Computed values

We ran DFT (r2SCAN) on the (001) surface of Ti3CuAl2 (P2/m) (6.8 Å film) and found that its surface energy γ is 1.89 J/m².

We ran DFT (r2SCAN) on the (10-11) surface of Ir2Pd3 (R-3m) (4.7 Å film) and found that its surface energy γ is 2.12 J/m².

When the (1 0 0) facet of In₂Sn₂Sr₃ (Immm, no. 71) (film thickness 11.4 Å) is calculated with DFT (r2SCAN), the surface energy γ is 0.80 J/m².

When the (0 0 1) facet of ε-Cu₃Sn (Pmmn, no. 59) (film thickness 14.3 Å) is calculated with DFT (r2SCAN), the surface energy γ is 0.89 J/m².